Simulation summary

When Zn on Pb's site in PbZrO3 in Pbam (on the 4g site with 4 O neighbours at a mean 2.50 Å) is calculated with HSE06 hybrid DFT, the nearest-neighbour distance d_NN of Zn (neighbour: O), charge +2 is 2.02 Å, the Δr(Zn) from the lattice site, q = +2 is 0.65 Å, the nearest-neighbour distance d_NN of Zn (neighbour: O), charge 0 is 2.04 Å, the Δr(Zn) from the lattice site, q = 0 is 0.55 Å, the nearest-neighbour distance d_NN of Zn (neighbour: O), charge -2 is 2.84 Å and the Δr(Zn) from the lattice site, q = -2 is 0.36 Å.